amorphous SiO2 with 4.1 OH/nm², band of the umbrella of SiH3 bonded to O (one mode per cell) at the reacting site after the step O-H* + SiH3(NiPr2) → O-SiH3* + HNiPr2, 1.5 nm² surface cell by r²SCAN+rVV10 (remark: one small patch, and a learned potential made the glass; the product may have lower forms) → share of the assigned vibration in the band 61 %